| Crystal | Functional | Remark | Further energy gain over its best ordinary site (at a site where it displaces an atom of the sheet, at coarser settings) [eV] |
|---|---|---|---|
| atomic silicon (one atom) on free-standing pristine ML 1H-WSe$_{2}$ | r²SCAN+rVV10 | not checked against measurements | 1.41 |